Calculated properties

With DFT-HSE06, we obtain for K2TlSbI6 (R3) a theoretical minimum direct band gap of 2.08 eV.